Calculated properties

compound & case & functional & shortest V–N separation, defect charge +2 [angstrom] & V dopant offset from the lattice site at q = +2 [angstrom] & shortest V–N separation, defect charge +1 [angstrom] & V dopant offset from the lattice site at q = +1 [angstrom] & shortest V–N separation, defect charge 0 [angstrom] & V dopant offset from the lattice site at q = 0 [angstrom] \\
\hline
AlN (aluminum nitride) & vanadium on the Al site & HSE & 1.81 & 0.01 & 1.86 & 0.05 & 1.95 & 0.06 \\